Simulation summary

compound & symmetry & case & theory & remark & theoretical energy gap [eV] & measured \\
\hline
Mo2Ru3Cu2Rh & Amm2 & - & r²SCAN & - & 0.0 & - \\
InGaSb2 & P-4m2 & 4 + 4 superlattice & HSE & - & 0.4 & Ga0.5In0.5Sb (alloy, F-43m): band gap = 0.34 eV \\
Ta2Mn & P21/m & - & HSE & - & 0.0 & - \\
CdHgSTe & R3m & -3.6% biaxial strain in the (10-10) plane, other dimensions held & TM & - & 0.0 & - \\
Cs2CaCl2I2 & I4/mmm & +3% uniaxial strain along [100], other dimensions held & HSE & - & 5.3 & - \\
Zr2S & P63/mmc & +1.5% uniaxial strain along [0001], other dimensions held & GGA-PBEsol & - & 0.0 & - \\
ordered Pd3Te1.5Se0.5 & R3 & - & TM & - & 0.0 & - \\
CaFe2O4-type strontium indium oxide & - & +1.6% biaxial strain in the (001) plane, other dimensions held & HSE & - & 3.2 & unstrained SrIn2O4 (tunnel structure, Pnma): band gap = 3.6 eV \\
Co2SbAsSe2 & P21 & on the lattice of Co2SbAsS2 & HSE & - & 1.3 & - \\
SiTeS4 & P2/m & - & LDA & - & 0.4 & - \\
MgCu2SnTe4 & I-42m & - & GGA-PBEsol & doubtful: the gap is so narrow that the bands may be crossed or inverted & 0.1 & - \\
Lu2Se3 & R-3c & - & HSE12 & - & 3.2 & - \\
Na2AsPS4 & P1 & -1% uniaxial strain along [001] & r²SCAN & - & 1.8 & - \\
K2Mg2AsSb & P4mm & - & DD-r2SCANH & - & 2.2 & - \\
PbGe2Si7 & R3m & - & r²SCAN & - & 0.0 & - \\
Ba4BiAsO8 & Cmmm & on the lattice of Ba4BiSbO8 & GW (G0W0@r2SCAN) & - & 2.8 & - \\